At the ωB97M-V/SMD//B3LYP-D4 level, the first intermediate on the reaction path for Si–O cleavage by NH2O⁻(aq) in SiO2 modeled as the Si(OH)F2-OSiH3 cluster (3 further explicit waters, etchant at 1 mol/L, associative path; at this point: adduct) shows a Si-O Wiberg bond order (bond to the leaving group) of 0.68, an intrinsic atomic orbital charge on the central Si of 1.93 e and an intrinsic atomic orbital charge on the leaving O of -1.02 e. According to r2SCAN-D4//ωB97X-D3(BJ), the product complex for HCl + Si(OCH3)(OSiH3)3 → CH3OH + SiCl(OSiH3)3 in the gas phase (singlet; second reactant: a molecular model of a methoxy group; surface modeled: silica) (remark: not checked against measurements) has an enthalpy at 298 K relative to the separated reactants of -8.7 kJ/mol. According to r2SCAN, V_O near the SiO2/4H-SiC interface, polar (0001) and (000-1) faces (0.9 Å into the amorphous SiO2 from interface 1, the Si face, (0001), of 4H-SiC against SiO2, at a site bonded to 2 Si) (remark: one site in one model; a metastable level in HSE06; the same calculation in HSE06 missed its lab check) has a transition level above valence band of 4H-SiC (+2/+1) of 0.31 eV. According to optB88-vdW//rev-vdW-DF2, the reaction Ru(tmm)* + O* → Ru(CH2C(CH)CH2)* + OH* on Ru(10-15) (tmm: trimethylenemethane) (remark: the same calculation in rev-vdW-DF2 missed its lab check) has an activation barrier from the separately adsorbed reactants of 1.92 eV. At the HSE06 on r2SCAN geometries level, a Zn atom (neighbours O at 1.91, 1.94, 1.97 and 2.08 Å; nearest metal Zn at 2.92 Å; 3.63 Å from the defect) at interstitial H (charge 0; as H on metal; nearest metals Zn at 1.8 Å, Zn at 1.9 Å, Zn at 2.9 Å, Zn at 2.9 Å and Ga at 3.2 Å) in amorphous 1:1:4 indium-gallium-zinc oxide (remark: a learned potential made the glass; this form is never the stable one in HSE06) shows a net s spin on the atom (in its PAW sphere) of -0.001 electrons, a net p spin on the atom (in its PAW sphere) of 0.001 electrons and a net d spin on the atom (in its PAW sphere) of 0.006 electrons. According to r2SCAN-D4//ωB97X-D3(BJ), the NH2⁻ + MoF5 fragmentation channel in DEA to gaseous MoF5(NH2) (remark: not checked against measurements) has a thermochemical threshold energy at 0 K of 1.89 eV. According to r2SCAN, a free-standing 2.34 nm thick (110) film of Ta (Im-3m) (10 atomic layers, 300 K, current along [1-1-1], by projection on atomic spheres) has a share of the ballistic conductance (layer 1 from the top) of 10.4 %, a share of the ballistic conductance (layer 2 from the top) of 8.2 %, a share of the ballistic conductance (layer 3 from the top) of 10.2 %, a share of the ballistic conductance (layer 4 from the top) of 10.5 % and a share of the ballistic conductance (layer 5 from the top) of 10.6 %. According to RPBE ΔSCF on r2SCAN+rVV10 geometries, a Mg atom (bonded to 6 C, and to O and Ir of the surface) of intact adsorbed MgCp2 on O-covered Ir(111) (0.25 ML, fcc sites, 2×2) (coverage 0.98 per nm²) (remark: not checked against measurements; partly dissociated, with a bond stretched by over 18%) has a core-level Mg 2p3/2 binding-energy shift (relative to Mg bonded to 10 C in gaseous MgCp2, after adding the adsorbate-free surface's work function) of -0.37 eV. At the ωB97X-D3(BJ) level, gaseous RuH(OSiH3)(acac)2(CO) (acac: acetylacetonate) (remark: a species has a lower, rearranged form) shows a dipole moment of 1.74 D. According to r2SCAN+rVV10//rev-vdW-DF2, the dissociation of adsorbed Ti(C2H5)(CH3)Cl2 into adsorbed Ti(CH3)Cl2 and C2H5 on the Al-terminated Al3Ti(110) surface (remark: this method puts whole depositions too far uphill; may include the slab's own magnetism) has a reaction energy (each species adsorbed separately) of 0.23 eV. At the ωB97M-V/C-PCM//B3LYP-D4 level, the aqueous Ge–Si oxidation reaction between Cl2 and the GeH2(SiH3)–SiH3 molecular cluster model of SiGe (3 further explicit waters, etchant at 1 mol/L, one-step oxidation) (remark: this method missed its lab check; ωB97M-V's barriers for Ge and SiGe are far above those from measured etch rates) shows a Gibbs energy barrier at 25 °C (largest rise from the reactants or any minimum reached first) of 112.1 kJ/mol and a log10 of the Eyring rate per bond in s⁻¹ (25 °C, 1 mol/L of etchant) of -6.8. According to r2SCAN + spin-orbit coupling + Boltzmann transport with a constant mean free path, rhombohedral ScRh3Si7 (R-3c, #167) (r2SCAN structure) (remark: the same calculation in r2SCAN missed its lab check; the mean Hall coefficient's sign depends on the scattering that is assumed; so anisotropic that a polycrystal's value can lie far from the mean) has an ordinary weak-field Hall coefficient at 295 K (negative if electron-like) (field along a) of -18.4 ×10⁻¹⁰ m³/C, an ordinary weak-field Hall coefficient at 295 K (negative if electron-like) (field along c) of -22.0 ×10⁻¹⁰ m³/C and an ordinary weak-field Hall coefficient at 295 K (negative if electron-like) (averaged over directions) of -19.6 ×10⁻¹⁰ m³/C.